Calculated properties

According to DFT-LDA, a 2D form of tetragonal ordered MnSe0.5Te0.5 [P4mm] (2 layers) has a net spin moment of 0.71 Bohr magnetons per atom.